The reaction Zr* + 4 F* + 3 H2(g) → Zr vacancy + ZrH3F(g) + 3 HF(g) at a top Zr atom (originally bonded to 6 F) on (-111) crystal plane of beta-phase ZrF4, as a surface (1.80 nm² cell) was studied in r2SCAN+rVV10 (remark: this method missed its lab check on which materials etch), where its ΔE_overall per atom removed equals 9.85 eV.
The reaction Al* + 3 F* + Al(CH3)3(g) → Al vacancy + AlF2(CH3)(g) + AlF(CH3)2(g) at a top Al atom (originally bonded to 6 F) on α-AlF3(01-12), six-coordinated site (1.92 nm² cell) was studied in RPBE//r2SCAN+rVV10 (remark: r2SCAN+rVV10 missed its lab check on which materials etch), where its ΔE_overall per atom removed equals 2.89 eV.